## Rb8Na4BiAs3 (space group Imm2)
HSEsol results
calculated E_gap: 0.5 eV

## HfTe (space group I4_1md)
HSE06 results
calculated E_gap: 0.0 eV

## AgCu7, (100)-oriented film, slab thickness of about 7 Å
HSE06 results
calculated E_gap: 0.0 eV

## Nb8V2Mo (space group C2/m), (110) surface, 8.7 Å film
HSE03 results
calculated E_gap: 0.0 eV